{"formula": "Co2Pd4Si3", "sg": "Amm2", "xc": "r2SCAN", "remark": "doubtful: it includes the strain energy of another functional's geometry", "formation enthalpy [eV atom⁻¹]": -0.49}
{"formula": "filled skutterudite Fe4LaP12", "case": "As incorporated on the P sublattice (As_P), sublattice concentration 1/24", "xc": "MACE-MPA-0 (machine-learned potential)", "ΔE_sub [eV]": 0.59}
{"formula": "MoNiP", "sg": "P-62m", "case": "Co incorporated on the Ni sublattice (Co_Ni), sublattice concentration 1/9", "xc": "r2SCAN", "DOS near E_F (about ±0.4 eV) [states/eV per atom]": 0.594}
{"formula": "Ag4In2SbSn", "sg": "Pmm2", "case": "neutral Sn vacancy (V_Sn), 32-atom supercell, referenced to the pure elements", "xc": "r2SCAN+rVV10", "remark": "doubtful: it includes the strain energy of another functional's geometry", "E_form [eV]": 0.33}
{"formula": "ordered Mg0.25Cd0.5Zn0.25Te0.5S0.5", "sg": "P1", "xc": "PBEsol", "average distance d_avg from S to the 4 nearest atoms [angstrom]": 2.473}
{"formula": "Ge2SiN4", "sg": "Cc", "case": "Ga substituting for Ge (site 1 of 2), 1 in 8", "xc": "LDA", "remark": "doubtful: it includes the strain energy of another functional's geometry", "ΔE_sub [eV]": 0.94}
{"formula": "lithium bromide (LiBr)", "sg": "I4/mmm", "case": "Te incorporated on the Br sublattice (Te_Br), +2% biaxial strain in the (001) plane, 1/16 doping", "xc": "revPBE", "net spin magnetization integrated over the cell [μ_B]": 1, "maximum local spin moment [μ_B]": 0.658}
{"formula": "kesterite-type copper zinc tin sulphide", "case": "Al incorporated on the Sn sublattice (Al_Sn), sublattice concentration 1/4", "xc": "PBE", "unit-cell edge length a [angstrom]": 5.433, "cell length c [angstrom]": 10.90, "average distance from the dopant site to its 4 nearest neighbors [angstrom]": 2.299, "volumetric strain based on volume per atom [%]": -1.900}
{"formula": "ordered W0.25Mo0.75S1.5Se0.5", "sg": "P3m1", "case": "Bi incorporated on the S sublattice (Bi_S) (site 4 of 6), sublattice concentration 1/18", "xc": "PBE+D3(BJ)", "unit-cell edge length a [angstrom]": 3.181, "cell length c [angstrom]": 25.00, "average distance from the dopant site to its 3 nearest neighbors [angstrom]": 2.899, "volumetric strain based on volume per atom [%]": 2.117}
{"formula": "C3GeSi4", "sg": "P-43m", "xc": "PBEsol", "crystallographic density D_x [g/cm^3]": 3.615, "mean NN distance [angstrom]": 1.995, "unit-cell edge length a [angstrom]": 4.665, "average distance d_avg from C to the 4 nearest atoms [angstrom]": 1.965, "average distance d_avg from Ge to the 4 nearest atoms [angstrom]": 2.210}
{"formula": "ordered NbAs0.5P0.5", "sg": "Imm2", "case": "Ge incorporated on the As sublattice (Ge_As), with 20% germanium", "xc": "PBEsol", "unit-cell edge length a [angstrom]": 3.348, "lattice parameter b [angstrom]": 3.419, "cell length c [angstrom]": 11.43, "average distance from the dopant site to its 6 nearest neighbors [angstrom]": 2.606, "volumetric strain based on volume per atom [%]": 0.110}
{"formula": "Co4SiGe", "sg": "P21/m", "case": "(010) surface, 7.4 Å film", "xc": "PBEsol", "mean NN distance [angstrom]": 2.310, "film thickness measured between the outermost atomic centers [angstrom]": 6.094, "shortest nearest-neighbor distance [angstrom]": 2.245}